Calculated properties

crystal; space group; functional; volume [Å³ per atom]
Cs2NiFeO4; P2221; HSE06; 18.1
tin sesquioxide (Sn2O3); P21/c, monoclinic; r2SCAN+rVV10; 14.9